Calculations on the tetragonal Rb2NbO3F (100) surface (No. 107) (8.0 Å film) with DFT-LDA yield an electron affinity (EA) of 1.2 eV.
Calculations on tetragonal Zr2RuPd (No. 123) with GGA-PBEsol yield an E_form of -0.6 eV/atom.
With r²SCAN, we obtain for Pd3Se4 (C2/m) an E_form of -0.3 eV/atom.
Calculations on the (001) surface of Y6Rh5Ga (Immm) (7.2 Å film) with HISS (remark: doubtful: it includes the strain energy of another functional's geometry) yield a specific surface energy of 1.3 J m⁻².
Calculations on tetragonal Mn4Co5Ga (No. 123) with r²SCAN yield a cell length a of 2.849 Å and a lattice parameter c of 14.22 Å.
Calculations on a neutral S vacancy (site 3 of 5) in W2MoS5Te (P3m1) (36-atom cell, from the pure elements) with MACE-MPA-0+D3(BJ) (machine-learned potential) yield a formation enthalpy of 3.7 eV.
With GGA-PBEsol, we obtain for rhombohedral Li12TaBi3O16 (No. 160) a mixing enthalpy with respect to I-43m Li3BiO4 and I-43m Li3TaO4 of 0.333 meV atom⁻¹.
Calculations on cubic Mg6SnO8 (No. 225) with SevenNet-0 (machine-learned potential) yield an E_form of -2.5 eV/atom.
With r²SCAN, we obtain for a neutral gold vacancy (next to 6 Au, 4 Ni and 4 Zn) in tetragonal NiAu4Zn3 (No. 123) (32-atom cell) a mean outward displacement of first-shell atoms from the defect site of -0.090 Å and a maximum atomic displacement in the host lattice of 0.200 Å.
With optB86b-vdW, we obtain for substitutional molybdenum on the hafnium site in hexagonal Hf2NiAl3 (No. 194) (1 in 12) a mean density of states in a window of roughly ±0.4 eV centred on E_F of 0.784 states/eV per atom.
With PET-OMAD-S (machine-learned potential), we obtain for monoclinic Mg2Cd4Se3S2Te (No. 8) a bulk modulus K of 50 GPa.
Calculations on substitutional oxygen on the arsenic site (site 1 of 7) in monoclinic In3Al4As7 (No. 8) (1 in 21) with r²SCAN (remark: doubtful: a label or description may not fit the structure that was computed) yield a doped-site bond distance d_avg, averaged over the 4 nearest neighbours of 2.289 Å.